First-principles data

[rSCAN] Pb2HfTiO6 in Fm-3m: average electron effective mass = 0.85 m₀
[r2SCAN] silver thioaluminate in R3m: average electron effective mass = 0.21 m₀
[HLE17] Ga2Al3AsSb4 in Cm, +2% uniaxial strain along [010], other dimensions held: average electron effective mass = 0.05 m₀
[optPBE-vdW] BiAs3Te6 in P21/m: average electron effective mass = 0.18 m₀
[mBJ] AlSn2NbO6 in Amm2 (remark: doubtful): average electron effective mass = 0.85 m₀
[PBEsol] Na3Ba3As2Bi in P-62m, at 4.5 GPa: average electron effective mass = 0.20 m₀
[r2SCAN] Sn3Pb5O8 in Cm: average electron effective mass = 0.49 m₀
[LDA] ZnPbMg2S4 in P3m1, cell parameters taken from Mg2HgZnS4: average electron effective mass = 0.60 m₀